Simulation summary

Calculations on an O atom (bonded to 1 In and 2 Ga at 1.83 to 2.12 Å) in amorphous InGaZnO_x (In/Ga/Zn molar ratio 2/3/1) (non-defective cell, melt-quench realization 3) with LAK on r²SCAN geometries (remark: such values missed their lab check; a learned potential made the glass) yield a ¹⁷O C_Q of 5.29 MHz.
With HSE06, we obtain for a (Al2Ga)≡N• dangling bond near the SiO2/polar Al0.25Ga0.75N interfaces (0.8 Å into the Al0.25Ga0.75N from interface 2, the N face, (000-1), of Al0.25Ga0.75N against SiO2, total charge 0, reaction: N-H → bare N + H on a nearby anion) (remark: one path at one site in one model; the end is hardly a minimum; not checked against measurements) a reverse activation energy of 0.01 eV and a reaction energy of 1.11 eV.
Calculations on the Mo(110)/wz-Al0.67Sc0.33N(0001)/Mo(110) heterostructure under short-circuit conditions (8 cation planes thick, ordered alloy with zigzag chains of the rarer cation, bcc Mo strained to fit the film, abrupt single-domain model, with Hf in place of all the outermost cations at its top interface, polarized toward the top interface, at the interface that the polarization points away from) with r²SCAN+rVV10 (remark: not checked against measurements) yield an interfacial N–Mo contact density (N in the film, Mo in the electrode) of 19.3 per nm², a smallest interatomic separation between film-side N and electrode-side Mo of 2.07 Å, an average N(film)–Mo(electrode) bond length of 2.33 Å, an interfacial Al–Mo contact density (Al in the film, Mo in the electrode) of 13.3 per nm², a smallest interatomic separation between film-side Al and electrode-side Mo of 2.66 Å and an average Al(film)–Mo(electrode) bond length of 2.92 Å.
Calculations on Si-Si back-bond oxidation of corner Si(OH)-Si on an H-saturated Si10 cluster mimicking a (111) silicon face, by H2O2 and HF in water (3 additional explicit solvent waters, etchant standard state 1 mol/L, etchant pieces together from the start, non-lowest alternative, multistep oxidation) with r²SCAN-D4/SMD//B3LYP-D4 (remark: this method missed its lab check) yield a Gibbs free energy of activation ΔG‡ at 25 °C for the greatest climb from the reactants or any previously reached minimum of 71.8 kJ mol⁻¹.